First-principles data

Within LDA, TaVSi (space group Pnma) (remark: doubtful: it includes the strain energy of another functional's geometry) is found to have a formation energy from the elements of -0.66 eV atom⁻¹.
Within r2SCAN+rVV10, θ-Al₂O₃ (space group C2/m, no. 12) (remark: doubtful: it includes the strain energy of another functional's geometry) is found to have a formation energy from the elements of -3.40 eV atom⁻¹. In the lab, Al2O3 (α, R-3c) shows a formation enthalpy of -1675.7 kJ/mol, or -3.4735 eV/atom.